formula & space group & theory & remark & result \\
\hline
V3PtC2 & P63/mmc & DFT-r2SCAN & - & magnetic moment 0.00 μ_B/atom \\
Mn13Pd7Zn intermetallic & C2 & DFT-r2SCAN & - & maximum atomic magnetic moment μ_max 4.03 Bohr magnetons; saturation magnetization 0.00 T; magnitude of the spin polarization at the Fermi level 0.00 %; ferromagnetic stabilization energy relative to the lowest competing magnetic order -259 meV per magnetic atom \\
neodymium titanium vanadium oxide (Nd2TiVO6) & P2/c & DFT-HSE06 & 4f levels left out & calculated E_g (direct) 1.58 eV \\
BaOs2O6 & P-31m & DFT-HSE06 & - & mean atomic volume 15.2 Å³/atom \\
ScSbSe2 & P2_1/m & r2SCAN+rVV10 & - & D_calc 4.90 g/cm3; formation energy with respect to competing phases 54 meV atom⁻¹; E_coh 4.34 eV per atom \\
titanium ruthenium oxide (TiRuO4) & P2_1/c & DFT-r2SCAN & - & formation enthalpy -2.22 eV per atom \\
titanium zinc nitride (Ti3Zn2N) & P4_132 & DFT-r2SCAN & - & D_calc 6.02 g/cm3; formation energy with respect to competing phases 48 meV atom⁻¹; E_coh 4.47 eV per atom; Fermi-level density of states 0.74 per eV per atom \\
yttrium palladium ruthenium oxide (YPdRuO5) & Pbam & DFT-HSE06 & - & calculated bandgap 0.61 eV \\